{"formula": "•C≡Si3 center with O added close to the SiO2/4H-SiC{0001} interface", "case": "0.9 Å into the 4H-SiC from interface 2, the C face, (000-1), of 4H-SiC against SiO2", "xc": "HISS", "remark": "one site in one model; a lower structure may be missing; the same calculation in HSE06 missed its lab check", "Fermi level above the 4H-SiC VBM at which charge states +1 and 0 have equal formation energy [eV]": 0.66}